First-principles data

hydroxylated α-cristobalite SiO2(101) (single silanols, 4.9 OH/nm²), reaction O-SiH2(SiH3)* + H2O → O-SiH2(OH)* + SiH4 (co-reactant's ligand exchange; following O-H* + Si3H8 → O-SiH2(SiH3)* + SiH4; the grafted Si is bonded to one O of the surface), lateral cell size 1.63 nm²; HSE06-D3(BJ)//r²SCAN+rVV10 with a ωB97M-V cluster correction (remark: not checked against measurements); adsorption energy E_ads of the reactant (negative = exothermic): -0.71 eV; final-state energy with the by-product desorbed, referenced to the isolated reactants: -1.47 eV; net energy change for adsorption plus surface reaction, starting from separated reactants and excluding product desorption: -1.76 eV; volatile by-product desorption energy: 0.29 eV
clean Ge(001)-(2×1), reaction Si2H6(g) → Si2H5* + H* (dissociative adsorption) at neighbouring atoms of two dimers in one row (bare Ge and bare Ge), lateral cell area of 2.56 nm²; rev-vdW-DF2//r²SCAN+rVV10 (remark: not checked against measurements); E_ads before reaction (negative = bound): -0.47 eV; E_rxn (product vs. separated reactants): -1.11 eV
bare α-Al2O3(0001), etch step NF3(g) → F (on 1 Al) + NF2 (on 1 O), with the surface's O-Al and O-Al formed (NF3 breaking its N-F bond), 1.37 nm² cell; rev-vdW-DF2//r²SCAN+rVV10 (remark: not checked against measurements); E_ads before reaction (negative = bound): -0.46 eV; product energy with respect to the separated reactants: -1.76 eV; E_product − E_reactants for the same dissociation (reactants separated, product the lowest in energy found and possibly bonded otherwise than written): -2.17 eV
β-Si3N4(0001) functionalized with 6.0 NH2 and 6.0 NH per square nanometer, reaction N-H* + SnMe(NMe2)3 → N-SnMe(NMe2)2* + HNMe2 (first ligand exchange), lateral cell size 1.50 nm²; RPBE//r²SCAN+rVV10 (remark: not checked against measurements); adsorption energy E_ads of the reactant (negative = exothermic): 0.34 eV; final-state energy with the by-product desorbed, referenced to the isolated reactants: 0.23 eV; E(separated products) − E(separated reactants) at the best site found: 0.09 eV; net energy change for adsorption plus surface reaction, starting from separated reactants and excluding product desorption: 0.37 eV; volatile by-product desorption energy: -0.14 eV
Si(110), with one F on each top Si atom, etch step (*Si)SiF3 + Cl(g) → *Si• + SiClF3(g) (Cl• breaking the last Si-Si back bond; once the site has reacted with 2 F2), 1.25 nm² cell; rev-vdW-DF2//r²SCAN+rVV10 (remark: not checked against measurements; without the halogen atom's spin-orbit coupling); E_ads before reaction (negative = bound): -0.20 eV; energy change of reaction, separated reactants to products after desorption: -3.44 eV; energy change from the separated reactants to the products as adsorbed, desorption not included: -3.66 eV
amorphous Si2N2O with surface concentrations [NH2] = 1.7 nm⁻², [OH] = 3.4 nm⁻² and [NH] = 3.4 nm⁻², etch step (*NH)2(*O)SiF + HCl(g) → (*NH)2SiClF + *OH (HCl breaking the Si-O back bond), initial-state bond distances at the Si site: 1.59 Å to F, 1.64 Å to O, 1.69 and 1.71 Å to N, with the 1.64 Å bond breaking, surface cell of 1.18 nm²; r²SCAN+rVV10 (remark: not checked against measurements; a proton is already shared or passed in the adsorbed state; one patch of a glass that a learned potential made; one site of one small amorphous model; the surface is metastable, as it has a lower form); adsorption energy E_ads before reaction (negative = exothermic): -0.92 eV
diamond (110) face with all other surface sites capped by H atoms, reaction H(g) + CH3* → CH2* + H2(g) (abstraction by a radical) at a surface C atom, co-adsorbed H on an adjacent C, slab supercell with 1.07 nm² surface area per side; HSE06-D3(BJ)//r²SCAN+rVV10 (remark: not checked against measurements); E_ads before reaction (negative = bound): -0.04 eV; energy change on going from the separated reactants to the separated products: -0.40 eV; E_rxn with the gaseous product still adsorbed, relative to the separated reactants: -0.47 eV; energy of desorption of the gaseous product: 0.07 eV
hydroxylated monoclinic HfO2(001), with 7.6 bridging OH per nm², reaction O-AlEt2* + H2O → O-AlEt(OH)* + C2H6 (co-reactant's ligand exchange; following O-H* + AlEt3 → O-AlEt2* + C2H6; the grafted Al is bonded to two O of the surface), 1.06 nm² cell; RPBE//r²SCAN+rVV10 (remark: not checked against measurements); adsorption energy E_ads of the reactant (negative = exothermic): -0.32 eV; final-state energy with the by-product desorbed, referenced to the isolated reactants: -2.34 eV; net energy change for adsorption plus surface reaction, starting from separated reactants and excluding product desorption: -2.07 eV; volatile by-product desorption energy: -0.28 eV
TiC (100) surface, no adsorbates, etch step CCl4(g) → CCl3 (on 2 Ti) + Cl (on 1 Ti), where the CCl3 is held only through its Cl, with no bond from its C to the surface (CCl4 breaking its C-Cl bond), A = 1.21 nm² per surface cell; RPBE//r²SCAN+rVV10 (remark: not checked against measurements); E_ads before reaction (negative = bound): 0.32 eV; product energy with respect to the separated reactants: 0.64 eV; E_product − E_reactants for the same dissociation (reactants separated, product the lowest in energy found and possibly bonded otherwise than written): 0.40 eV
clean Ge(001)-(2×1), reaction SnH4(g) → SnH3* + H* (dissociative adsorption; SnH3 goes to the Ge atom and H to the Sn atom) at neighbouring atoms of two dimers in one row (bare Ge and bare Sn), lateral cell area of 2.56 nm²; rev-vdW-DF2//r²SCAN+rVV10 (remark: not checked against measurements); E_ads before reaction (negative = bound): -0.40 eV; E_rxn (product vs. separated reactants): 0.07 eV; reaction energy at the most stable site found, from separated reactants to product: -1.17 eV
otherwise bare AlN(10-10), reaction H2O(g) + H* → OH* + H2(g) (exchange with a surface group; the molecule's H atom bonds to the surface group's H atom, and the rest of the molecule stays on the surface) at a surface Al atom, lateral cell area of 1.23 nm²; HSE06-D3(BJ)//r²SCAN+rVV10 (remark: not checked against measurements); E_ads before reaction (negative = bound): -1.53 eV; energy change on going from the separated reactants to the separated products: -1.02 eV; E_rxn with the gaseous product still adsorbed, relative to the separated reactants: -1.31 eV; energy of desorption of the gaseous product: 0.30 eV
bare Ir(111) facet, reaction Ru(EtCp)2 → C14H17Ru* + H* (dissociative adsorption), lateral cell area of 1.02 nm²; r²SCAN+rVV10 (remark: not checked against measurements); E_ads before reaction (negative = bound): -1.38 eV
clean monoclinic ZrO2(-111), reaction Sn(NMe2)4 → Sn(NMe2)3* + NMe2* (dissociative adsorption), lateral cell size 1.33 nm²; RPBE//r²SCAN+rVV10 (remark: not checked against measurements); adsorption energy E_ads of the reactant (negative = exothermic): 0.32 eV; energy change on forming the product from the separated reactants: 0.85 eV; reaction energy from the separated reactants to the product, at the best site found: -0.20 eV
clean GaN(10-10) with its in-plane lattice constants changed by −1.5%, reaction NH3(g) → NH2* + H* (dissociative adsorption; NH2 goes to the Ga atom and H to the N atom) at two bonded surface atoms (bare Ga and bare N), lateral cell area of 1.28 nm²; RPBE//r²SCAN+rVV10 (remark: not checked against measurements); E_ads before reaction (negative = bound): -1.08 eV; reaction energy at the most stable site found, from separated reactants to product: -1.54 eV
bare Cu(111), reaction SiCl4 → SiCl3* + Cl* (dissociative adsorption), 0.88 nm² cell; r²SCAN+rVV10 (remark: not checked against measurements); E_ads before reaction (negative = bound): -0.48 eV; E_rxn (product vs. separated reactants): -1.48 eV
clean InAs (110), reaction AsH2C(CH3)3(g) → AsHC(CH3)3* + H* (dissociative adsorption; AsHC(CH3)3 goes to the In atom and H to the As atom) at two bonded surface atoms (bare In and bare As), lateral cell area of 1.57 nm²; HSE06-D3(BJ)//r²SCAN+rVV10 (remark: not checked against measurements); E_ads before reaction (negative = bound): -1.18 eV; E_rxn (product vs. separated reactants): -1.02 eV
Si0.5Ge0.5(100)-(2×1), with one Cl on each dimer atom, etch step (*Ge)2(*SiCl)GeCl + Cl(g) → Ge-Cl-Si, with the radical bridging the two atoms whose bond has parted (Cl• breaking the Ge-Si dimer bond, from the Ge side), Ge site with starting neighbours Cl 2.16 Å, Ge 2.44 Å, Ge 2.45 Å, Si 2.47 Å, cell area 1.22 nm²; rev-vdW-DF2//r²SCAN+rVV10 (remark: not checked against measurements; one random arrangement of the alloy; without the halogen atom's spin-orbit coupling); E_ads before reaction (negative = bound): -0.36 eV
bare GaAs(110), etch step *Ga + *AsH2 + HBr(g) → *Ga-Br + AsH3(g) (HBr turning AsH2 into AsH3; once the site has reacted with 2 HBr), 1.35 nm² cell; r²SCAN+rVV10 (remark: not checked against measurements); adsorption energy E_ads before reaction (negative = exothermic): -0.68 eV; ΣE(isolated products) − ΣE(isolated reactants): -0.16 eV; ΔE_r for the most favorable site identified (isolated reactants → isolated products): -0.61 eV; energy of reaction from infinitely separated reactants to surface-bound products prior to desorption: -1.19 eV